Computed values

## Ti4N (Cmmm)
GGA-PBEsol results
remark: without LO-TO splitting
highest phonon wavenumber at q = 0 (without LO–TO splitting): 612 cm^-1

## Ag4ZrTe3S (Cm)
r²SCAN results
remark: without LO-TO splitting
highest phonon wavenumber at q = 0 (without LO–TO splitting): 357 cm^-1

## Ta2NbAsP2 (Amm2), -3% uniaxial strain along [001]
GGA-PBEsol results
remark: without LO-TO splitting
highest phonon wavenumber at q = 0 (without LO–TO splitting): 381 cm^-1

## K2Na2TiTe4 (C222)
HSE results
remark: without LO-TO splitting
highest phonon wavenumber at q = 0 (without LO–TO splitting): 292 cm^-1